Relaxed structures from a DFT study of a free-standing (001) film of 6 cation layers cut from tetragonal (P42/nmc) HfO2; indexed on a 3.6 × 3.6 × 5.2 Å cell, bare

They can include metastable forms, forms that only their symmetry keeps from distorting, and reference structures, such as a clean host or a free molecule. Many lattices were held, and may come from another functional. Learned potentials proposed many of the starting structures, and made any amorphous part.

A film (12 Hf and 24 O atoms), relaxed in r2SCAN+rVV10:
36
Lattice="5.0421 0 0 0 5.0421 0 0 0 29.4" pbc="T T F"
O 3.61 4.796 6.999
O 1.052 2.074 7.245
Hf 4.868 3.563 7.907
Hf 2.385 0.891 8.145
O 3.62 2.339 8.746
O 1.291 4.385 9.068
O 3.837 4.745 9.606
O 1.508 1.709 9.995
Hf 2.712 3.281 10.51
Hf 0.199 0.492 10.89
O 4.017 2.042 11.382
O 1.26 3.975 11.836
O 3.752 4.417 12.22
O 1.008 1.307 12.698
Hf 4.834 2.889 13.166
Hf 2.317 0.064 13.571
O 3.527 1.642 14.033
O 1.243 3.561 14.527
O 3.796 4.014 14.873
O 1.511 0.891 15.367
Hf 2.721 2.469 15.829
Hf 0.205 4.687 16.234
O 4.03 1.227 16.702
O 1.286 3.159 17.18
O 3.778 3.6 17.564
O 1.021 0.492 18.018
Hf 4.84 2.041 18.51
Hf 2.327 4.295 18.89
O 3.531 0.825 19.405
O 1.201 2.831 19.794
O 3.748 3.19 20.332
O 1.418 0.195 20.654
Hf 2.653 1.642 21.255
Hf 0.171 4.012 21.493
O 3.986 0.46 22.155
O 1.428 2.78 22.401
